Computed values

[r2SCAN+rVV10] gold ruthenium telluride (Au2RuTe3) [Pm, no. 6]: formation energy = -0.2 eV atom⁻¹
[r²SCAN] nickel boride (Ni5B3) [P4/ncc, no. 130]: formation energy = -0.3 eV atom⁻¹
[r²SCAN] Mg2Al2O5 [Cm]: formation energy = -3.1 eV atom⁻¹
[r²SCAN] LaY2GaO6 [P21]: formation energy = -3.4 eV atom⁻¹
[r2SCAN+U] cesium uranium oxide (Cs2U2O7) [C2/m, no. 12]: formation energy = -3.0 eV atom⁻¹ [measured: formation enthalpy -3225.5 kJ/mol (298.15 K, solution calorimetry)]
[r²SCAN] magnesium indium oxide (MgInO2) [Pnnm, no. 58]: formation energy = -2.1 eV atom⁻¹
[r²SCAN] AlHf2O3 [Cmcm]: formation energy = -2.9 eV atom⁻¹
[r²SCAN] LaGeO2(PO4) [P2_1/c, no. 14]: formation energy = -2.7 eV atom⁻¹
[r²SCAN] TaSi [P2/c]: formation energy = -0.5 eV atom⁻¹
[r²SCAN] yttrium aluminum nitride (YAl2N3) [Cmc2_1, no. 36]: formation energy = -1.6 eV atom⁻¹
[HSEsol] cesium copper indium chloride (Cs2CuInCl6) [I4/mmm, no. 139]: formation energy = -1.5 eV atom⁻¹
[r2SCAN+rVV10] MnSnS2 [Pmn21]: formation energy = -0.8 eV atom⁻¹
[r²SCAN] MgCo3Zn2 intermetallic [P3m1, no. 156]: formation energy = -0.1 eV atom⁻¹
[r2SCAN+rVV10] copper ruthenium sulfide (Cu2RuS3) [Pca2_1, no. 29]: formation energy = -0.4 eV atom⁻¹
[r2SCAN+U+rVV10] BiGa3O6 [P212121], no spin: formation energy = -1.9 eV atom⁻¹
[r²SCAN] Sc2RhIr11Sn2B2 [P4/mmm, no. 123]: formation energy = -0.5 eV atom⁻¹